crystal & symmetry & functional & K$_0$ [GPa] \\
\hline
MgGa2Te2Se2 & C2 & r2SCAN & 34 \\